Computed values

Q: What does LDA give for InPtNb [F-43m]?
A: The ΔH_f is -0.45 eV per atom.

Q: What does PBEsol give for LuAl2N3 [Imm2]?
A: The ΔH_f is -1.41 eV per atom.

Q: What does PBEsol give for Al3VNb2 [C2/m]?
A: The ΔH_f is -0.26 eV per atom.

Q: What does PBEsol give for BaSrTiNbO6 [F-43m]?
A: The ΔH_f is -3.11 eV per atom.